{"formula": "NiCoLaP2", "sg": "I-4m2, No. 119", "xc": "r²SCAN", "shear modulus of elasticity [GPa]": 64.5, "Young's modulus (Y) [GPa]": 164, "Poisson's coefficient ν": 0.27, "density [g cm⁻³]": 6.56, "bulk modulus [GPa]": 118, "universal anisotropy index A^U": 0.83}
{"formula": "PmOCl", "sg": "P4/nmm", "xc": "r²SCAN", "Pm 5d orbital occupancy per atom": 1.2, "promethium 5d band centre (filled states only, valence band top at zero) [eV]": -2.03, "O 2p orbital occupancy per atom": 4.8, "oxygen 2p band centre (filled states only, valence band top at zero) [eV]": -1.21, "Cl 3p orbital occupancy per atom": 5.5, "chlorine 3p band centre (filled states only, valence band top at zero) [eV]": -1.98}
{"formula": "K3RbCs2F6", "sg": "C2/m, No. 12", "xc": "r²SCAN", "hull distance [meV per atom]": 20, "atomisation energy per atom [eV atom⁻¹]": 3.70, "density [g cm⁻³]": 3.66}
{"formula": "ordered SrPd2Sn1.5Si0.5", "sg": "P-4m2, No. 115", "xc": "r²SCAN", "imaginary part of the interband dielectric function at 0.5 eV": 47, "imaginary part of the interband dielectric function at 0.75 eV": 63, "imaginary part of the interband dielectric function at 1 eV": 34, "imaginary part of the interband dielectric function at 1.25 eV": 27, "imaginary part of the interband dielectric function at 1.5 eV": 18, "imaginary part of the interband dielectric function at 2 eV": 8.3}